Simulation summary

bare Mo(100) following bromine adsorption, 7.6 × 10¹⁴ cm⁻² Br added, cell area 0.79 nm²
functional: r2SCAN+rVV10
remark: r2SCAN+rVV10's magnetism here may be an artefact
number of broken back bonds in the cell: 0

initially bare rutile GeO2(110), after replacing 3.7 O per nm² by 2 Br each, 1.07 nm² cell
functional: r2SCAN+rVV10
remark: a rebuilt layer, which a real surface needn't reach; sensitive to the slab's thickness; this coverage is unstable against its neighbours, or a lower structure was missed
number of broken back bonds in the cell: 5

β-Si<sub>3</sub>N<sub>4</sub>(10-10) with 1.5 HBr/nm² adsorbed on the bare surface, cell area 1.32 nm²
functional: r2SCAN+rVV10
remark: a rebuilt layer, which a real surface needn't reach
number of broken back bonds in the cell: 3

initially pristine α-Al<sub>2</sub>O<sub>3</sub>(1-102) with HBr adsorbed at 8.2 nm⁻², cell area 1.22 nm²
functional: r2SCAN+rVV10
remark: a rebuilt layer, which a real surface needn't reach
number of broken back bonds in the cell: 8